Within a dielectric-dependent hybrid + SOC, the AgSbO₃–KNbO₃ heterointerface (substrate: SrTiO₃(001)) is found to have a hole barrier from AgSbO₃ into KNbO₃ of 0.630 eV, a calculated Eg(AgSbO₃) of 0.999 eV and a calculated Eg(KNbO₃) of 2.98 eV.
Li(100) [Im3̄m] on top of Ta₂Se(001) [P4/nmm] was studied in r²SCAN+rVV10, where its work of separation W_sep equals 0.812 J m-2, its shortest nearest-neighbor distance across the interface equals 2.51 angstrom and its work function of Li minus that of Ta₂Se equals -0.654 eV.